Computed values

According to HSE06, Mg₃Sn₃Se₂Te₄ in #12 (+3% strain along the [001] axis, no transverse cell relaxation) has a calculated smallest direct gap of 0.869 eV.
According to r²SCAN, MoAu₅ in #10 (remark: doubtful: it includes the strain energy of another functional's geometry) has a formation energy of 0.24 eV/atom.
At the HSE06 level, Al₆Si₅ in #167 (5 GPa) (remark: doubtful: two programs disagree under PBEsol) shows a calculated smallest direct gap of 1.536 eV.
According to HSE06, TiTa₄Mn₅ in #123 has a volume of 13.9 Å³/atom.
At the PBEsol level, NiCuAl in #74 (6 GPa) shows a volume of 11.8 Å³/atom.
According to PBEsol, In₃GaV₄O₁₆ in #5 has a hole mass (harmonic mean over directions) of 1.176 m_e.
At the PBEsol level, UFeAl in P-62m shows a magnetic moment of 0.20 μB/atom.
According to rVV10, C₁₆H₈F₂N₂Se₂ in #14 has a density of states within about 0.4 eV of the Fermi level of 0.089 states/eV per atom.
At the PBEsol+SOC level, K₂MnBr₄ in #139 (remark: not the ground state) shows a largest spin moment on one atom of 4.416 μB and a largest orbital moment on one atom, in size of 0.007 μB.
According to r²SCAN, LaTaN₂O in #69 (initial space group Fmmm, No. 69) has a volume of 13.2 Å³/atom.
At the PET-OMat-S (machine-learned potential) level, Co₂Al₂Pb in #164 shows a volume of 15.8 Å³/atom.
At the PET-OMAD-S (machine-learned potential) level, InMgSb in #160 shows a formation energy of -0.11 eV/atom.